Relaxed structures from a DFT study of the aqueous cleavage of the Si-Ge bond of SiF3-Ge(SiH3)3 (a cluster model of SiGe) by HF2⁻; 3 further explicit waters

They can include metastable forms and fragments. Learned potentials proposed many of the starting structures.

The reactants' complex (5 F, 1 Ge, 16 H, 3 O and 4 Si atoms, charge -1, singlet), relaxed in B3LYP-D4 in a continuum of water:
29
pbc="F F F"
F 2.393 -2.16 1.377
Si 1.431 -1 1.94
F 1.409 -1.382 3.52
F 2.276 0.367 1.983
Ge -0.824 -0.921 1.224
Si -1.149 -2.663 -0.382
Si -1.277 1.308 0.485
Si -2.114 -1.389 3.188
F 3.057 1.848 -0.943
F 1.989 3.457 -2.161
O -0.324 2.64 -3.194
O 1.724 -0.405 -0.647
O -0.259 -0.109 -2.641
H -2.355 -2.368 -1.195
H -1.373 -3.934 0.357
H 0.029 -2.825 -1.264
H -2.401 1.298 -0.483
H -1.679 2.108 1.672
H -0.083 1.931 -0.128
H -1.788 -2.741 3.711
H -3.563 -1.341 2.86
H -1.83 -0.381 4.242
H 2.519 2.658 -1.553
H -1.028 3.045 -2.666
H 0.516 2.98 -2.8
H 2.311 -1.099 -0.982
H 2.243 0.436 -0.735
H 0.435 -0.213 -1.956
H -0.285 0.855 -2.83

The products' complex (5 F, 1 Ge, 16 H, 3 O and 4 Si atoms, charge -1, singlet), relaxed in B3LYP-D4 in a continuum of water:
29
pbc="F F F"
F -4.477 -0.691 0.864
Si -2.934 -0.938 1.47
F -2.225 -0.439 -0.011
F -3.517 -1.441 2.971
Ge 1.32 1.186 -0.255
Si 2.758 -0.177 -1.593
Si 2.57 3.039 0.597
Si -0.524 1.982 -1.551
F -2.78 0.641 2.044
F -2.855 -2.537 0.946
O -0.849 -2.14 -1.591
O -1.163 -1.215 2.146
O 0.392 -2.761 0.743
H 1.981 -1.208 -2.331
H 3.769 -0.865 -0.747
H 3.471 0.669 -2.586
H 3.098 3.851 -0.53
H 1.717 3.913 1.445
H 3.719 2.569 1.415
H -1.586 2.553 -0.685
H -1.098 0.911 -2.403
H -0.027 3.062 -2.446
H -0.546 -1.819 1.607
H -1.402 -1.481 -1.116
H -0.326 -1.623 -2.223
H -0.68 -0.384 2.287
H 1.303 -2.43 0.768
H 0.821 0.355 0.943
H 0.07 -2.582 -0.178

An intermediate (5 F, 1 Ge, 16 H, 3 O and 4 Si atoms, charge -1, singlet), relaxed in B3LYP-D4 in a continuum of water:
29
pbc="F F F"
F -0.157 -0.719 -1.472
Si 1.174 0.302 -0.914
F 2.251 -0.719 -1.79
F 1.373 -0.748 0.459
Ge -0.459 1.641 0.38
Si -2.295 0.38 1.255
Si -1.516 3.392 -0.861
Si 0.443 2.748 2.299
F 2.484 1.248 -0.387
F 0.972 1.273 -2.296
O 0.157 -2.928 1.422
O -0.194 -3.237 -1.083
O 2.223 -3.401 -1.855
H -1.831 -0.725 2.146
H -3.255 1.191 2.059
H -3.09 -0.261 0.168
H -0.518 4.375 -1.375
H -2.237 2.854 -2.051
H -2.517 4.176 -0.079
H 1.126 1.784 3.211
H 1.462 3.768 1.918
H -0.579 3.458 3.124
H -0.65 -2.704 1.911
H 0.599 -2.066 1.24
H -0.133 -3.243 -0.053
H 2.345 -2.422 -1.891
H -0.296 -2.258 -1.298
H 0.762 -3.442 -1.422
H 2.359 -3.717 -2.762

An intermediate (5 F, 1 Ge, 16 H, 3 O and 4 Si atoms, charge -1, singlet), relaxed in B3LYP-D4 in a continuum of water:
29
pbc="F F F"
F 3.149 -1.191 1.789
Si 2.277 -0.764 0.396
F 2.477 -2.27 -0.223
F 3.459 0.282 -0.049
Ge 0.371 -0.109 1.685
Si -1.692 -0.539 0.558
Si 0.402 -1.195 3.811
Si 0.497 2.247 2.073
F 1.425 -0.336 -1.086
F -3.68 0.541 -3.247
O -0.094 -1.902 -2.778
O -1.298 0.387 -3.677
O 0.319 1.962 -2.125
H -2.829 -0.452 1.514
H -1.921 0.45 -0.525
H -1.696 -1.9 -0.041
H -0.855 -0.928 4.562
H 0.537 -2.668 3.652
H 1.541 -0.71 4.635
H 0.364 2.994 0.794
H 1.799 2.61 2.693
H -0.592 2.693 2.984
H -2.68 0.474 -3.407
H 0.495 -1.456 -2.136
H -0.688 -2.441 -2.233
H -0.786 1.039 -3.134
H -0.936 -0.492 -3.396
H 0.765 1.222 -1.665
H -0.13 2.453 -1.42

An intermediate (5 F, 1 Ge, 16 H, 3 O and 4 Si atoms, charge -1, singlet), relaxed in B3LYP-D4 in a continuum of water:
29
pbc="F F F"
F 1.499 0.698 -2.108
Si 0.344 1.821 -2.409
F -0.906 2.058 -1.398
F 0.497 2.762 -3.726
Ge -0.716 -1.088 0.803
Si -0.179 -2.818 -0.788
Si -1.433 -2.614 2.532
Si -2.931 -0.667 -0.057
F -0.528 0.694 -3.271
F 1.252 2.944 -1.516
O 0.931 3.377 1.155
O 3.392 0.458 -0.067
O 1.612 0.974 1.709
H 0.139 -2.27 -2.142
H 1.035 -3.596 -0.386
H -1.235 -3.853 -1.029
H -0.28 -3.289 3.207
H -2.34 -3.729 2.111
H -2.168 -1.917 3.634
H -3.902 -1.799 0.088
H -3.595 0.493 0.616
H -2.941 -0.336 -1.514
H 0.965 3.351 0.175
H 0.007 3.576 1.377
H 4.105 1.116 -0.112
H 1.299 1.941 1.53
H 2.877 0.58 -0.888
H 0.835 0.352 1.439
H 2.365 0.78 1.036

An intermediate (5 F, 1 Ge, 16 H, 3 O and 4 Si atoms, charge -1, singlet), relaxed in B3LYP-D4 in a continuum of water:
29
pbc="F F F"
F -1.429 0.778 -0.967
Si -0.694 -0.685 -1.526
F -0.94 -0.16 -3.111
F -2.15 -1.534 -1.518
Ge -0.198 -1.334 0.803
Si 1.811 -0.425 1.726
Si -1.905 -0.736 2.367
Si 0.051 -3.698 1.069
F 0.229 -1.995 -2.095
F 0.37 4.363 -0.994
O 0.985 2.564 -2.962
O 0.97 0.361 -1.564
O -0.485 2.733 0.563
H 2.999 -0.765 0.893
H 1.75 1.065 1.796
H 2.102 -0.899 3.11
H -3.229 -1.286 1.956
H -1.641 -1.242 3.745
H -2.066 0.741 2.475
H 0.186 -4.125 2.492
H 1.257 -4.205 0.354
H -1.121 -4.433 0.512
H 0.016 3.68 -0.315
H 0.758 3.289 -2.339
H 0.274 2.567 -3.623
H 1.73 -0.166 -1.862
H 0.957 1.204 -2.129
H -0.821 1.969 0.035
H 0.234 2.374 1.109
